[r2SCAN] K4Sb2Zn (R-3m), (11-20) face, 14.8 Å slab: specific surface energy = 0.28 J/m^2
[SevenNet-l3i5 (machine-learned potential)] Au2CuNiSn2 (Immm), (010) face, 8.3 Å slab: specific surface energy = 0.67 J/m^2
[HSE06] Ag2Ca3 (P4/mbm), (101) face, 11.4 Å slab (remark: doubtful: it includes the strain energy of another functional's geometry): specific surface energy = 0.68 J/m^2
[r2SCAN+rVV10] Ru4Ni (Immm), (010) surface, 5.5 Å film: specific surface energy = 3.57 J/m^2
[r2SCAN] FePt4Ni3 (I4/mmm), (100) surface, 7.6 Å film: specific surface energy = 2.30 J/m^2
[r2SCAN] Ba2As (Fm-3m), (110) surface, 13.6 Å film: specific surface energy = 0.48 J/m^2
[r2SCAN] ZrTa2N (P4/nmm), (100) surface, 4.9 Å film: specific surface energy = 2.61 J/m^2
[HSE06] Ga3Al2As4Sb (Cm), (010) surface, 6.1 Å film: specific surface energy = 0.72 J/m^2